DFT results

amorphous InGaZnO$_{4}$ generated with a cooling rate of 270 K/ps, In atom (bonded to 6 O; to 5 O without the defect; 2.68 Å from the defect) at an O vacancy holding two H (charge +2; as one H on metal and a hydroxyl; the missing O was bonded to 3 Zn; nearest metals Zn at 1.8 Å, Zn at 2.2 Å, Zn at 2.5 Å, Zn at 3.2 Å and In at 3.7 Å) by r²SCAN (remark: not checked against measurements; a learned potential made the glass; without the cell's charged background, about 0.2 eV higher per unit of positive charge; with the core hole its sign may differ) -> In 1s XPS binding energy shift (initial-state approximation) referenced to the mean of all In sites in the defect-free film 0.52 eV, change in the atom's initial-state In 1s binding energy on introducing the defect 0.45 eV
bixbyite In2O3 [Ia-3], vacancy of O next to interstitial H, net spin 1 μB at charge +2 and 0 μB at charge +1, in a metastable form at charge +1 by HSE06 (remark: one charge is never the lowest (negative U); the pair isn't bound at some charges; the host also self-traps holes; from an extrapolated curve; such barriers missed their lab check, and real ones can be far lower) -> Marcus hole-capture barrier, q = +1 2.02 eV
Sc-substituted polar orthorhombic Hf$_{0.5}$Zr$_{0.5}$O$_{2}$ with Sc on 6.25% of cation sites and 1.56% of the O sites vacant to compensate it, clamped to the polar phase's (001) plane at -2% biaxial strain, in its own lowest orientation, one quasi-random Hf15Zr15Sc2O63 cell by HSE06 on r²SCAN+rVV10 geometries (remark: not checked against measurements) -> ΔE relative to the polar Pca2_1 film -28.6 meV per formula unit
single gas-phase pair of neutral S and Cd atoms, lowest electronic state found, relative to the separate atoms by scalar-relativistic CCSD(T) (remark: not checked against measurements) -> energy relative to the separated atoms at R = 2 Å -0.327 eV, energy relative to the separated atoms at R = 2.2 Å -0.900 eV
cobalt monosilicide [P2$_{1}$3], Zr$_{Co}$ by r²SCAN (remark: not checked against measurements; may not be converged with the cell's size; it's magnetic in only some functionals) -> ΔE$_{f}$ relative to the most stable Zr site (Co-rich limit set by E$_{f}$ = 0 for a native defect) 3.65 eV, ΔE$_{f}$ relative to the most stable Zr site (Si-rich limit set by E$_{f}$ = 0 for a native defect) 0.29 eV, relative formation energy of Zr (most stable site = 0) at chemical potentials midway between the two limits 1.97 eV
Nd-substituted polar orthorhombic ZrO$_{2}$ with Nd on 6.25% of cation sites and 1.56% of the O sites vacant to compensate it, stress-free, one quasi-random Zr30Nd2O63 cell, single domain, axis 1 the long one and 3 along the polarization as counted from fluorite by HSE06 (remark: not checked against measurements) -> elastic stiffness constant C$_{11}$ 321 GPa, elastic stiffness constant C$_{22}$ 375 GPa, elastic stiffness constant C$_{33}$ 374 GPa, elastic stiffness constant C$_{23}$ 124 GPa, elastic stiffness constant C$_{13}$ 97 GPa, elastic stiffness constant C$_{12}$ 125 GPa
N$_{2}$* → 2 N* on NH-precovered Ru(0001) (5.9 NH/nm²), 1.02 nm² cell by rev-vdW-DF2 (remark: the barrier may be too high, as the path starts above the reactants' lowest state) -> breaking N–N bond length in the transition state 1.73 Å, rigid-slab imaginary frequency at the first-order saddle point, given as a positive number 601 cm^-1, net adsorbate charge at the transition state from Bader analysis -1.26 e, ZPE difference between transition state and initial state -0.08 eV
nickel (111) substrate carrying an adsorbed layer of atomic carbon, 0.85 nm² cell by optB88-vdW//rev-vdW-DF2 (remark: not checked against measurements; the surface itself rearranges; at best metastable in rev-vdW-DF2; may be far too high, as forms that rebuild the surface were set aside) -> adlayer formation energy per adsorbate at 11.8/nm², with gaseous CH$_{4}$ and H$_{2}$ as reference states 1.75 eV